r2SCAN+rVV10 gives the band of the O-H stretch of hydrogen-bonded OH bonded to Si (2 modes per cell) at the reacting site before the step Hf-O-H* + SiH(NMe2)3 → Hf-O-SiH(NMe2)2* + HNMe2 (earlier: HfCl4 binds at O-H and loses Cl as HCl, then H2O replaces the grafted group's Cl with OH, releasing HCl (three times)) on (101)-oriented alpha-cristobalite SiO₂ with 4.9 Q3 Si-OH surface sites per nm² (1.6 nm² surface cell) (remark: such values missed their lab check in r2SCAN+rVV10; rough for a hydrogen-bonded group) a band position with Morse anharmonic correction of 3072 cm-1.